bare Rh(111), surface Rh atom (bonded to 9 Rh, and to S of the adsorbate; 0.1 Å above the adsorbate-free surface's top heavy atom; one of 2 alike) beside intact adsorbed BuSH, coverage 1.01 per nm² by RPBE ΔSCF on r2SCAN+rVV10 geometries (remark: its lab check passed, but had no case like this; at best metastable, as a reacted form is lower) => Rh 3d5/2 core-level binding energy (CLBE, Fermi-level reference, aligned to one measured peak) 307.05 eV, rhodium 3d5/2 core-electron binding energy shift (ΔCEBE) from the same level in the substrate -0.17 eV